Simulation summary

Crystal & Space group & System & Method & Remark & Result \\
\hline
am-HfO₂ with a surface F concentration of 6.7 at./nm² & - & surface Hf atom (bonded to 3 O and 3 F, and to O of the adsorbate; 2.7 Å below the adsorbate-free surface's top heavy atom) beside intact adsorbed CO2, adsorbate coverage of 0.84 per nm² & r2SCAN ΔSCF on r2SCAN+rVV10 geometries & its lab check passed, but had no case like this; one small patch, and a learned potential made the glass; the surface is metastable, as it has a lower form; a bond of the surface opens; less sure for a transition metal in a compound & core-level Hf 4f7/2 binding-energy shift (relative to the substrate's own line) 0.86 eV; initial-state part of the Hf 4f7/2 shift (relative to the substrate's own line) 0.64 eV; final-state (screening) part of the Hf 4f7/2 shift (relative to the substrate's own line) 0.22 eV \\
m-ZrO₂ & - & Ga_Zr-Cl_O complex, q = +1, S = 1/2, 3-fold coordinated O site with a mean Zr–O distance of 2.09 Å, approximate C1 symmetry & r2SCAN on HSE06 geometries & this charge is never the stable one & net spin on all the Cl atoms 0.02 electrons; net spin on all the Ga atoms 0.00 electrons; net spin on all the O atoms 1.02 electrons; net spin on all the Zr atoms -0.03 electrons \\
bare Re(0001) & - & ordered monolayer of the thiol C4H10S (R-SH → RS* + ½ H2, R = butyl), 4.36 molecules per nm², 2 per cell & BEEF-vdW on rev-vdW-DF2 geometries & not checked against measurements & reaction energy per molecule (from the uncoated surface and the gas, negative if favourable) -1.85 eV; work function of the uncoated surface 5.23 eV \\
cleavage of one H atom from adsorbed CH₂CCHCCH to form CH₂CCHCC* and H* on the Sc/Si termination of ScSi(010) (axes chosen so that c < a < b) & - & - & RPBE//rev-vdW-DF2 & - & activation barrier from the adsorbed reactant 1.51 eV; energy of the transition state relative to the gas-phase reactant -0.79 eV \\
TaN & P-6m2 & In_Ta defect, chemical-potential range limited by precipitation of the pure elements or by vacancies forming spontaneously, without other compounds as competing phases & optB86b-vdW on r2SCAN geometries & not checked against measurements & solution energy (Ta-rich, In from bulk In) 5.23 eV; solution energy (N-rich, In from bulk In) 2.56 eV \\
amorphous mixed oxide of indium, gallium and zinc in the atomic proportions 1:4:1 & - & O atom (bonded to 2 In, 1 Ga and 1 Zn at 1.83 to 2.28 Å), quenched, defect-free, sample ID 7 & HSE06 on r2SCAN geometries & such values missed their lab check; a learned potential made the glass & quadrupole coupling C_Q of ¹⁷O -3.40 MHz \\
a-GaZnO (Ga:Zn = 1:5) & - & Ga atom (bonded to 4 O; 3.84 Å from the defect) at interstitial H (charge -1; as H on metal; nearest metals Zn at 1.7 Å, Zn at 2.0 Å, Zn at 2.4 Å, Zn at 2.5 Å and Zn at 2.9 Å) & LAK on r2SCAN geometries & such values missed their lab check; a learned potential made the glass; usually not the lowest form at this charge & quadrupole coupling C_Q of ⁷¹Ga -12.2 MHz \\
bare Ir(111) surface & - & band of the skeletal bend at C bonded to Co, Ir and O (mixed with the Ir-C stretch of C bonded to Co, Ir and O; skeletal bend at Co bonded to six C and three Ir; the highest in wavenumber of 3 such; one mode per cell) at the reacting site after the step CoCp(CO)2 → Co(C5H5)(CO)* + CO*, cell area 1.0 nm² & DFT-PBEsol & not checked against measurements; the product may have lower forms & infrared intensity (per cell, field normal to the surface) 8.7 km/mol \\
CoSi2 & Fm-3m & randomly placed Cl atoms on Co sites, 12.1 per 100 lattice sites, or 36% of the Co sites & LDA on PBEsol geometries & the lattice partly rebuilt itself on relaxing; a cell changed shape, which a film might not allow; not fully relaxed & density of states at the Fermi level 0.27 states/(eV atom) \\
adsorbate-free α-Al₂O₃(0001) & - & recoil ejection of O from the surface, 50° off-normal (outward) kick at a random open azimuth on the O atom 0.14 Å under the highest atom, 3-fold O-Al bonded to the surface, 1.37 nm² surface cell at 0 K & HSE06 on r2SCAN geometries & not checked against measurements & frozen-atom removal energy (to take neutral O far away with every atom frozen) 8.97 eV \\
one Si atom on free-standing graphene with a four-atom hole (one C and its three neighbours) & - & - & HSE06-D3(BJ) on r2SCAN+rVV10 geometries & barely checked against measurements & binding energy (at its deepest site, against the free atom, positive if bound) 4.48 eV; energy relative to an adatom on the pristine sheet (at its deepest site) -3.95 eV \\
isolated Au(ads) on biaxially strained Al(111) (ε = −1.5%, compressive) & - & - & RPBE & not checked against measurements & hopping diffusion barrier in the easiest direction 0.117 eV; barrier for exchange with a surface atom 0.631 eV \\
bare TiN(100) & - & ordered monolayer of the sulfonic acid C10H5F17O3S (R-SO3H → RSO3* + ½ H2, R = 1H,1H,2H,2H-perfluorodecyl), 3.74 molecules per nm², 2 per cell & rev-vdW-DF2 & - & number of gauche bonds in the tails 1 per cell; mean number of bonds to the surface 2 per molecule; mean bond length from the molecule's O to the surface's Ti 2.10 Å \\
In-O bond cleavage of the In(OH)₂(H₂O)-OSn(OH)₃ cluster for an oxide of In, Ga, Zn or Sn such as IGZO or ITO, by HF in aqueous solution & - & plus 3 explicit H2O, etchant conc. 1 M, route beginning with attachment of the incoming group to the metal & ωB97M-V/SMD//B3LYP-D4 & this method missed its lab check; a structure keeps a stray imaginary mode; includes the metal's uptake of water; the metal may hold too few waters; forms with a further bridge, which can be much lower, were left out & electronic energy of the product complex relative to the separated reactants -159.3 kJ/mol \\
F on N's site with added H near the interface of Al2O3 on GaN(0001) & - & 0.4 Å into the GaN from interface 1, the Ga face, (0001), of GaN against Al2O3 & DFT-HSE06 & one site in one model & net spin moment (charge state 0) 1 μB; largest Hirshfeld spin of one atom, on Ga (charge state 0) 0.34 μB \\
TaN(001)/a-Al₂O₃/TaN(001) stack with 4.8 extra O atoms per nm² & - & Ta atom (bonded to 1 O at 2.02 Å and 5 N at 2.14 to 2.34 Å; bonded to the added O; 4.3 Å into the electrode from the electrode's other outer plane) at interstitial O (3.3 Å into the electrode from the electrode's outer plane) in a stack & LAK ΔSCF on r2SCAN geometries & atoms' shifts narrowly missed their lab check; one small model of the interface; the stack has a lower, rebuilt form; includes a wider rearrangement of the stack & difference of the Ta 4f binding energy from that of gaseous TaF5 (the solid's counted from the Fermi level, and the gas's from the vacuum level) -11.71 eV; core-level Ta 4f binding-energy shift (relative to the mean line inside the electrode without the defect) -0.07 eV \\